DFT results

r2SCAN+rVV10 gives hydroxylated monoclinic ZrO2(001), with 7.5 bridging OH per nm² (remark: a thin slab's edges, which may be those of its other face) an E<sub>VBM</sub> − E<sub>vac</sub> of -7.09 eV and a vacuum-aligned conduction band minimum of -2.69 eV.
rev-vdW-DF2 gives free-standing monolayer PdSe2 (pentagonal) (remark: such values missed their lab check) an E<sub>VBM</sub> vs. vacuum of -5.60 eV.
r2SCAN+rVV10 gives amorphous SiO2 with 4.1 F per nm² (remark: one small patch, and a learned potential made the glass; this level lies at the slab's back; the surface is metastable, as it has a lower form; a thin slab's edges, which may be those of its other face) an E<sub>VBM</sub> − E<sub>vac</sub> of -8.84 eV.
r2SCAN+rVV10 with spin–orbit coupling gives free-standing monolayer WSe2 (2H) under 4% biaxial tension (remark: such values missed their lab check) an E<sub>VBM</sub> vs. vacuum of -5.26 eV.
r2SCAN+rVV10 predicts that hydroxylated β-Ga2O3(010), with 5.8 terminal OH and 5.8 bridging OH per nm² (remark: a thin slab's edges, which may be those of its other face) has an E<sub>VBM</sub> − E<sub>vac</sub> of -6.93 eV and a vacuum-aligned conduction band minimum of -3.46 eV.
r2SCAN+rVV10 predicts that Ge(100)-(2×1), with one SH and one H on each dimer, and every SH on the same side of the row (remark: a thin slab's edges, which may be those of its other face) has an E<sub>VBM</sub> − E<sub>vac</sub> of -5.37 eV and a vacuum-aligned conduction band minimum of -4.07 eV.
r2SCAN+rVV10 predicts that Si(111), with one F on each top Si atom (remark: an idealized termination; a thin slab's edges, which may be those of its other face) has an E<sub>VBM</sub> − E<sub>vac</sub> of -6.68 eV and a vacuum-aligned conduction band minimum of -5.53 eV.
HSE06 hybrid DFT gives free-standing monolayer 1T-PtSe2 (remark: such values missed their lab check) an E<sub>VBM</sub> vs. vacuum of -6.13 eV.
r2SCAN+rVV10 gives free-standing monolayer 2H-WTe2 (remark: such values missed their lab check) an E<sub>VBM</sub> vs. vacuum of -4.88 eV.
r2SCAN+rVV10 gives bare α-Al2O3(1-102) (remark: a thin slab's edges, which may be those of its other face) an E<sub>VBM</sub> − E<sub>vac</sub> of -6.55 eV and a vacuum-aligned conduction band minimum of -1.76 eV.
r2SCAN+rVV10 gives free-standing monolayer 1T-PtS2 (remark: such values missed their lab check) an E<sub>VBM</sub> vs. vacuum of -6.68 eV.
HSE06+D3(BJ)//r2SCAN+rVV10 predicts that monolayer MoS2 under 1.5% of biaxial tension (remark: a thin slab's edges, which may be those of its other face) has a valence band maximum relative to the vacuum level of -6.31 eV and a conduction band minimum relative to the vacuum level of -4.50 eV.
r2SCAN+rVV10 predicts that bare diamond(100), with symmetric dimers (2×1) (remark: a thin slab's edges, which may be those of its other face) has an E<sub>VBM</sub> − E<sub>vac</sub> of -5.89 eV and a vacuum-aligned conduction band minimum of -4.39 eV.
HSE06//r2SCAN+rVV10 gives InP(100)-(2×2), ending in P dimers with one H each (remark: a thin slab's edges, which may be those of its other face) an E<sub>VBM</sub> − E<sub>vac</sub> of -5.15 eV and a vacuum-aligned conduction band minimum of -3.74 eV.
r2SCAN+rVV10 gives bare GaP(110) (remark: a thin slab's edges, which may be those of its other face) an E<sub>VBM</sub> − E<sub>vac</sub> of -5.57 eV and a vacuum-aligned conduction band minimum of -4.36 eV.
HSE06//r2SCAN+rVV10 gives 4H-SiC(0001), with one OH on each top Si atom (remark: an idealized termination; a thin slab's edges, which may be those of its other face) an E<sub>VBM</sub> − E<sub>vac</sub> of -6.27 eV and a vacuum-aligned conduction band minimum of -2.91 eV.
HSE06+D3(BJ)//r2SCAN+rVV10 gives bare InAs(110) (remark: a thin slab's edges, which may be those of its other face) a valence band maximum relative to the vacuum level of -5.23 eV and a conduction band minimum relative to the vacuum level of -3.97 eV.
dielectric-dependent range-separated hybrid r2SCAN predicts that free-standing monolayer 1T-ZrSe2 (remark: such values missed their lab check) has an E<sub>VBM</sub> vs. vacuum of -6.50 eV.
HSE06//r2SCAN+rVV10 gives bare monoclinic HfO2(-111) (remark: a thin slab's edges, which may be those of its other face) an E<sub>VBM</sub> − E<sub>vac</sub> of -7.52 eV and a vacuum-aligned conduction band minimum of -1.91 eV.
dielectric-dependent range-separated hybrid r2SCAN gives free-standing monolayer InSe (remark: such values missed their lab check) an E<sub>VBM</sub> vs. vacuum of -6.95 eV.
r2SCAN+rVV10 gives chlorinated rutile TiO2(110), with 2.6 terminal Cl and 2.6 bridging Cl per nm² (remark: a thin slab's edges, which may be those of its other face) an E<sub>VBM</sub> − E<sub>vac</sub> of -8.24 eV.
r2SCAN+rVV10 with spin–orbit coupling predicts that free-standing monolayer SnSe (puckered) (remark: such values missed their lab check) has an E<sub>VBM</sub> vs. vacuum of -4.64 eV.
HSE06//r2SCAN+rVV10 gives amorphous Si2N2O with 1.7 NH2, 3.4 OH and 3.4 NH per nm² (remark: one small patch, and a learned potential made the glass; the surface is metastable, as it has a lower form; a thin slab's edges, which may be those of its other face) an E<sub>VBM</sub> − E<sub>vac</sub> of -6.24 eV.
HSE06//r2SCAN+rVV10 predicts that bare Si0.5Ge0.5(100), with buckled dimers (p(2×2)) (remark: one random arrangement of the alloy; a thin slab's edges, which may be those of its other face) has an E<sub>VBM</sub> − E<sub>vac</sub> of -5.38 eV and a vacuum-aligned conduction band minimum of -4.62 eV.